Task: estimate the transition-state theory on r²SCAN+rVV10 result for the etch step (*Ge)(*Si)(*SiCl)SiCl + HCl(g) → (*Si)(*SiCl)SiCl2 + *GeH (HCl breaking the Si-Ge back bond; Ge in place of one of the site's Si neighbours) on Si(100)(2×1) with two Cl atoms per dimer (one on each Si) (1.18 nm² cell) (remark: this method missed its lab check on barriers).
Answer: common logarithm of the rate in s⁻¹ per empty site for crossing the barrier from the gas at 1 Torr and 25 °C -22.2, common logarithm of the rate in s⁻¹ per empty site for crossing the barrier from the gas at 1 Torr and 250 °C -11.5, common logarithm of the rate in s⁻¹ per empty site for crossing the barrier from the gas at 1 Torr and 600 °C -5.6, log10 of the rate constant in s⁻¹ for reaction from the adsorbed state at 25 °C -16.3 and log10 of the rate constant in s⁻¹ for reaction from the adsorbed state at 250 °C -4.7